Calculated properties

α-cristobalite SiO2(101) with 4.9 single silanols per nm², reaction O-Al(NMe2)2* + NH3 → O-Al(NH2)(NMe2)* + HNMe2 (co-reactant's ligand exchange; following O-H* + Al(NMe2)3 → O-Al(NMe2)2* + HNMe2; the grafted Al is bonded to one O and one OH of the surface), 1.63 nm² cell by HSE06-D3(BJ)//r2SCAN+rVV10 with a ωB97M-V cluster correction (remark: r2SCAN+rVV10 missed its lab check on barriers; a higher saddle may lie on the way; the path ends above the lowest product, and the step's own rise may be far lower; the saddle covers only a later part of the step) → effective barrier with desorption included (largest climb from any state to a later one along the reaction path) 1.90 eV
N diffusion into the Al-terminated θ-CuAl2(001) surface, adsorbed nitrogen at 5.5 atoms per nm² (4 per cell), only the most loosely bound atom below the surface, moving from its most favorable site at most 2.15 Å deep to the most favorable one between 2.15 and 5 Å deep by BEEF-vdW on rescaled rev-vdW-DF2 geometries (remark: not checked against measurements; a whole plane shifted sideways, so it may depend on the slab's size) → Ea (overall, without ZPE) 1.03 eV
inward N diffusion step at the NiSi(010) surface terminated by Ni and Si, axis order b < a < c, weakest-bound atom of the adsorbed N layer, 10.4 nm⁻² or 6 per cell, with the others on the surface, most stable surface site to most stable site (depth ≤ 2.15 Å) by rev-vdW-DF2 (remark: not checked against measurements; a lower route may have been missed; the saddle leads to a state with a displaced host atom) → Ea (overall, without ZPE) 1.47 eV, barrier zero-point correction ΔZPE -0.02 eV, frequency prefactor evaluated at 300 °C 7.6e+12 s⁻¹
LaF3(0001), ligand transfer F* + SiBr(CH3)3 → Br* + SiF(CH3)3, which hands Br to a top La atom (originally bonded to 9 F), 1.33 nm² cell by rev-vdW-DF2//r2SCAN+rVV10 (remark: r2SCAN+rVV10 missed its lab check on barriers; a more strongly bound state lies off this path; includes a rearrangement after desorption) → overall activation energy with desorption included, taken as the largest climb from any state to a later one 0.77 eV
N diffusion into the Si-terminated hexagonal MoSi2(10-11) surface, adsorbed nitrogen at 9.8 atoms per nm² (7 per cell), only the most loosely bound atom below the surface, moving from its most favorable site at most 2.15 Å deep to the most favorable one between 2.15 and 4.3 Å deep by BEEF-vdW on rescaled rev-vdW-DF2 geometries (remark: not checked against measurements; the layer reconstructs the surface, and other reconstructions may be lower; a whole plane shifted sideways, so it may depend on the slab's size) → Ea (overall, without ZPE) 2.70 eV
ZnF2 (110), ligand transfer F* + AlCl(CH3)2 → Cl* + AlF(CH3)2, which hands Cl to a top Zn atom (originally bonded to 5 F; already with 1 Cl in place of as many F), simulation cell with a 1.65 nm² cross-section parallel to the surface by HSE06-D3(BJ)//r2SCAN+rVV10 (remark: r2SCAN+rVV10 missed its lab check on barriers; a higher saddle may lie on the way; a lower path may exist; other bonds change too; the product has a lower form) → overall activation energy with desorption included, taken as the largest climb from any state to a later one 2.40 eV
migration of atomic fluorine out toward the stepped (211) face of iridium, 9.6 at./nm² of adsorbed F (7 per simulation cell), weakest-bound atom migrating from the deeper (2.15–4.3 Å) to the shallower (≤ 2.15 Å) subsurface region, most stable site in each, others as surface spectators by RPBE on rescaled rev-vdW-DF2 geometries (remark: not checked against measurements; the saddle leads to a state with a displaced host atom) → Ea (overall, without ZPE) 0.00 eV
outward diffusive transport of F at the mixed Si–Ti termination of Ti5Si3(0001), F areal density 2.1 nm⁻², from the energetically preferred site 2.15–4.3 Å below the surface to that in the top 2.15 Å by r2SCAN+rVV10 on rescaled rev-vdW-DF2 geometries (remark: not checked against measurements; the slab may have a lower magnetic state) → Ea (overall, without ZPE) 2.05 eV
otherwise clean GaN(10-10), reaction GaCl3(g) + NH2* → NH(GaCl2)* + HCl(g) (exchange with a surface group; the two bonds swap partners) at a surface Ga atom, a neighbouring N bears H, 1.32 nm² cell by rev-vdW-DF2//r2SCAN+rVV10 (remark: not checked against measurements; other bonds change too; the saddle covers only part of the step) → overall reaction barrier, maximum energy rise from any state to a subsequent state, including product desorption 3.01 eV
hydroxylated monoclinic HfO2(-111), with 2.3 terminal OH, 2.3 bridging OH and 2.3 H2O per nm², reaction O-H* + HfCl4 → O-HfCl3* + HCl (first ligand exchange), 1.31 nm² cell by RPBE//r2SCAN+rVV10 (remark: r2SCAN+rVV10 missed its lab check on barriers; a higher saddle may lie on the way; other bonds change too; the path ends above the lowest product, and the step's own rise may be far lower; the products lie above the transition state; the saddle covers only part of the step; the saddle may be that of another motion) → effective barrier with desorption included (largest climb from any state to a later one along the reaction path) 1.17 eV
outward diffusion of O at the Si-terminated MnP-type RhSi(011) surface, axes b < a < c, the most weakly bound atom of an adsorbed layer of 5.1 O atoms/nm² (4 per cell), with the others left on the surface, from its most stable site up to 2.15 Å deep to that on the surface by rev-vdW-DF2 (remark: not checked against measurements; the saddle leads to a state with a displaced host atom) → Ea (overall, without ZPE) 0.72 eV, barrier zero-point correction ΔZPE 0 eV, frequency prefactor evaluated at 300 °C 4.8e+12 s⁻¹
Si0.5Ge0.5(100)-(2×1), with one F on each dimer atom, etch step (*Ge)GeF3 + H(g) → *Ge• + GeHF3(g) (H• breaking the last Ge-Ge back bond; once the site has reacted with 2 F2), simulation cell with a 1.22 nm² cross-section parallel to the surface by rev-vdW-DF2//r2SCAN+rVV10 (remark: r2SCAN+rVV10 missed its lab check on barriers; its electronic state is in doubt; no saddle was found; one random arrangement of the alloy; semilocal DFT tends to lower or remove radicals' barriers) → overall activation energy with desorption included, taken as the largest climb from any state to a later one 0.51 eV
(0001) surface of fluorinated α-Al2O3, 10.2 F atoms/nm², ligand transfer F* + Hhfac → hfac* + HF, which hands hfac to a top Al atom (originally bonded to 2 O and 2 F), simulation cell with a 1.37 nm² cross-section parallel to the surface by rev-vdW-DF2//r2SCAN+rVV10 (remark: r2SCAN+rVV10 missed its lab check on barriers; a more strongly bound state lies off this path; the starting site has a lower form) → overall activation energy with desorption included, taken as the largest climb from any state to a later one 0.72 eV
hydroxylated β-Ga2O3(010) surface (5.8 terminal OH nm⁻², 5.8 bridging OH nm⁻²), reaction O-H* + Ga(acac)3 → O-Ga(acac)2* + Hacac (first ligand exchange), cell cross-section 1.37 nm² parallel to the surface by ωB97M-V//r2SCAN+rVV10 (remark: r2SCAN+rVV10 missed its lab check on barriers; the path ends above the lowest product, and the step's own rise may be far lower) → overall reaction barrier, maximum energy rise from any state to a subsequent state, including product desorption 1.42 eV
amorphous AlF3 (a-AlF3), ligand transfer F* + Sn(acac)2 → acac* + SnF(acac), which hands acac to a top Al atom (originally bonded to 5 F), simulation cell with a 1.39 nm² cross-section parallel to the surface by RPBE//r2SCAN+rVV10 (remark: r2SCAN+rVV10 missed its lab check on barriers; a higher saddle may lie on the way; a lower path may exist; a more strongly bound state lies off this path; one site of one small amorphous model; the barrier may be largely the molecule's release from another site; the saddle may be that of another motion) → overall activation energy with desorption included, taken as the largest climb from any state to a later one 2.97 eV
outward diffusion of N at the Ru(10-11) surface, the most weakly bound atom of an adsorbed layer of 10.6 N atoms/nm² (7 per cell), with the others left on the surface, from its most stable site up to 2.15 Å deep to that on the surface by BEEF-vdW on rescaled rev-vdW-DF2 geometries (remark: not checked against measurements; the highest saddle may be that of a move along the surface) → Ea (overall, without ZPE) 1.21 eV
diffusion of subsurface S toward the Si-terminated C54-TiSi2(111) surface, a < b < c setting, S coverage 1.5 nm⁻², outward, lowest-energy site ≤ 2.15 Å deep → lowest-energy surface site by r2SCAN+rVV10 on rescaled rev-vdW-DF2 geometries (remark: not checked against measurements; the clean surface is partly reconstructed; a host atom moved far off its site; metastable, as a structure with a displaced host atom lies lower; the saddle leads to a state with a displaced host atom) → Ea (overall, without ZPE) 0.37 eV
O diffusion into the Si-terminated ZrSi2(021) surface, in the c < a < b setting, O at 1.6 atoms/nm², going from its most stable surface site to its most stable site up to 2.58 Å beneath the surface by BEEF-vdW on rescaled rev-vdW-DF2 geometries (remark: not checked against measurements; a lower route may have been missed) → Ea (overall, without ZPE) 2.81 eV
F diffusion into the Mo(100) surface, 1.3 F nm⁻², initial state: lowest-energy site ≤ 2.15 Å deep, final state: lowest-energy site 2.15–4.3 Å deep by BEEF-vdW on rescaled rev-vdW-DF2 geometries (remark: not checked against measurements) → Ea (overall, without ZPE) 0.73 eV
hydroxylated wurtzite ZnO(0001), with 5.6 bridging OH per nm², reaction O-H* + Ti(OiPr)4 → O-Ti(OiPr)3* + iPrOH (first ligand exchange), 1.08 nm² cell by rev-vdW-DF2//r2SCAN+rVV10 (remark: r2SCAN+rVV10 missed its lab check on barriers; the polar slab has an unscreened field) → overall reaction barrier, maximum energy rise from any state to a subsequent state, including product desorption 0.73 eV
H migration toward the Si-terminated (110) face of Mo3Si from below, H coverage 10.3 atoms/nm² (7 per cell), most weakly bound atom moving from its most stable subsurface site (depth ≤ 2.15 Å) to its most stable surface site, the rest staying adsorbed by BEEF-vdW on rescaled rev-vdW-DF2 geometries (remark: not checked against measurements; a lower route may have been missed) → Ea (overall, without ZPE) 0.38 eV
outward H diffusion at the (0001) surface of ferromagnetic Co, H coverage 10.5 atoms/nm² (5 per cell), most weakly bound atom moving from its most stable subsurface site (depth ≤ 2.15 Å) to its most stable surface site, the rest staying adsorbed by rev-vdW-DF2 (remark: not checked against measurements) → Ea (overall, without ZPE) 0.18 eV, barrier zero-point correction ΔZPE 0.03 eV, frequency prefactor evaluated at 300 °C 9.4e+12 s⁻¹
SnF4 (001), ligand transfer F* + BCl3 → Cl* + BFCl2, which hands Cl to a top Sn atom (originally bonded to 6 F; already with 1 Cl in place of as many F), simulation cell with a 1.65 nm² cross-section parallel to the surface by ωB97M-V//r2SCAN+rVV10 (remark: r2SCAN+rVV10 missed its lab check on barriers; the product has a lower form) → overall activation energy with desorption included, taken as the largest climb from any state to a later one 1.33 eV